First-principles data

one W atom on free-standing monolayer 1H-MoS2 with one S vacancy in the top face, under 6% biaxial tensile strain by r2SCAN+rVV10 (remark: not checked against measurements) → out-of-plane diffusion barrier across the sheet from the top side, from the landing site 1.20 eV, energy barrier for penetration through the sheet from below, measured from the landing site 1.20 eV
lone Fe atom on free-standing graphene with a triangular tetravacancy (central C and its three neighbours missing) singly H-terminated at its 6 rim sites by RPBE on r2SCAN+rVV10 geometries (remark: not checked against measurements) → penetration barrier through the sheet from the landing site 0.93 eV
single Rh atom on a suspended 1T-PtSe2 monolayer containing a single Pt vacancy by HSE06+rVV10 on r2SCAN+rVV10 geometries (remark: not checked against measurements; may not be converged; a trap on the path costs more to leave; from below, a trap on the path costs more to leave; leaving the opening costs more) → energy barrier for penetration through the sheet from below, measured from the landing site 3.21 eV
one Mg atom on free-standing pristine graphene by HSE06+rVV10 on r2SCAN+rVV10 geometries (remark: not checked against measurements) → penetration barrier through the sheet from the landing site 10.87 eV